## Cu2SiO4 in P42/mcm
r2SCAN+U results
E_form: -1.70 eV per atom

## BeWMoN₄ in R3m
DFT (r2SCAN) results
E_form: -0.66 eV per atom

## La₂FeGa₆ in Fm-3m
DFT (PBEsol) results
E_form: -0.55 eV per atom

## AgCuPtS₂ in P-4m2
r2SCAN+rVV10 results
E_form: -0.29 eV per atom